Simulation summary

HfZrO4 (Pc), La on Hf's site next to Si on Hf's site, polar orthorhombic phase, Hf and Zr in alternate (001) planes, charge 0, spin 1/2, about C1 symmetry, nucleus: O with 1 O at 2.09 Å, 1 Hf at 2.14 Å and 2 Zr at 2.17 to 2.26 Å, with the most spin
functional: r2SCAN on HSE06 geometries
remark: a lower, rearranged state exists
nuclear quadrupole coupling constant of ¹⁷O: -9.39 MHz
Voronoi spin population of the atom: 0.586 electrons

baddeleyite-type HfO$_{2}$, Y$_{\mathrm{Hf}}$–Cu$_{\mathrm{i}}$ pair, charge +1, spin 1/2, about C1 symmetry, nucleus: O with 1 Cu at 1.90 Å, 2 Hf at 2.13 to 2.14 Å and 1 Y at 2.30 Å, 1.9 Å from the atom with the most spin
functional: r2SCAN on HSE06 geometries
remark: the sign means little, as η is near 1
nuclear quadrupole coupling constant of ¹⁷O: -4.16 MHz

cubic Y$_{2}$O$_{3}$ (Ia-3, #206), N$_{\mathrm{O}}$–N$_{\mathrm{O}}$ pair, charge +1, spin 1/2, about C2 symmetry, nucleus: O with 4 Y at 2.25 to 2.32 Å, 3.56 Å from the atom with the most spin, mean of 2 alike
functional: r2SCAN on HSE06 geometries
nuclear quadrupole coupling constant of ¹⁷O: -0.65 MHz
Voronoi spin population of the atom: 0.002 electrons

tetragonal ZrSiO$_{4}$ (I4$_{1}$/amd, #141), F$_{\mathrm{O}}$–H$_{\mathrm{i}}$ pair, charge -1, spin 1/2, about C1 symmetry, nucleus: O with 1 Si at 1.61 Å and 2 Zr at 2.19 Å, 2.19 Å from the atom with the most spin, the lower in isotropic coupling's size of 2 such
functional: PBEsol on HSE06 geometries
remark: the sign means little, as η is near 1
nuclear quadrupole coupling constant of ¹⁷O: -2.53 MHz

quartz (SiO$_{2}$) (P3$_{2}$21, #154), point defect Ir$_{\mathrm{Si}}$, charge -2, spin 1/2, about C1 symmetry, nucleus: O with 1 Si at 1.58 Å and 1 Ir at 2.03 Å, 2.03 Å from the atom with the most spin
functional: DD-PBE0 on HSE06 geometries
remark: the sign means little, as η is near 1
nuclear quadrupole coupling constant of ¹⁷O: 3.82 MHz

periclase (MgO), Ga$_{\mathrm{Mg}}$–H$_{\mathrm{i}}$ pair, charge -1, spin 1/2, about C3v symmetry, nucleus: O with 5 Mg at 2.01 to 2.11 Å and 1 Ga at 2.28 Å, 2.28 Å from the atom with the most spin, mean of 3 alike
functional: r2SCAN on HSE06 geometries
remark: this charge is never the stable one
nuclear quadrupole coupling constant of ¹⁷O: -0.57 MHz
Voronoi spin population of the atom: 0.095 electrons

monoclinic ZrO$_{2}$ (P2$_{1}$/c, #14), Nb$_{\mathrm{Zr}}$–v$_{\mathrm{O}}$ pair, charge -2, spin 1/2, on the O site with 4 Zr at a mean 2.21 Å, about C1 symmetry, nucleus: O with 3 Zr at 2.04 to 2.17 Å, 3.55 Å from the atom with the most spin
functional: HSE06
remark: the sign means little, as η is near 1
nuclear quadrupole coupling constant of ¹⁷O: 0.82 MHz
quadrupolar asymmetry parameter η$_{Q}$: 0.95

anatase TiO2 (I41/amd), Y on Ti's site next to Y on Ti's site, charge -1, spin 1/2, about C1 symmetry, nucleus: O with 3 Ti at 1.91 to 1.99 Å, 2.6 Å from the atom with the most spin
functional: HSE06
remark: the sign means little, as η is near 1
nuclear quadrupole coupling constant of ¹⁷O: 1.17 MHz
quadrupolar asymmetry parameter η$_{Q}$: 1

sapphire (Al$_{2}$O$_{3}$), point defect Pd$_{\mathrm{Al}}$, charge -2, spin 1/2, about C1 symmetry, nucleus: O with 3 Al at 1.77 to 1.86 Å and 1 Pd at 2.10 Å, 2.1 Å from the atom with the most spin
functional: PBEsol on HSE06 geometries
remark: the sign means little, as η is near 1
nuclear quadrupole coupling constant of ¹⁷O: 1.60 MHz

β-Ga$_{2}$O$_{3}$, Fe$_{\mathrm{Ga}}$–S$_{\mathrm{O}}$ pair, charge 0, spin 5/2, on the O site with 3 Ga at a mean 1.91 Å and the Ga site with 6 O at a mean 2.00 Å, about C1 symmetry, nucleus: O with 3 Ga at 1.86 to 2.10 Å and 1 Fe at 2.01 Å, 2.01 Å from the atom with the most spin
functional: r2SCAN on HSE06 geometries
nuclear quadrupole coupling constant of ¹⁷O: -2.54 MHz
Voronoi spin population of the atom: 0.104 electrons

HfSiO4 (I41/amd), Ni on Hf's site, charge -1, spin 3/2, about Cs symmetry, nucleus: O with 1 Si at 1.63 Å, 1 Ni at 2.10 Å and 1 Hf at 2.21 Å, 2.1 Å from the atom with the most spin, mean of 2 alike
functional: PBEsol on HSE06 geometries
remark: the sign means little, as η is near 1
nuclear quadrupole coupling constant of ¹⁷O: -4.04 MHz

tetragonal rutile SnO$_{2}$, point defect Mn$_{\mathrm{Sn}}$, charge +1, spin 2, about C2v symmetry, nucleus: O with 1 Mn at 1.85 Å and 2 Sn at 2.11 Å, 1.85 Å from the atom with the most spin
functional: r2SCAN on HSE06 geometries
nuclear quadrupole coupling constant of ¹⁷O: 6.42 MHz
Voronoi spin population of the atom: 0.043 electrons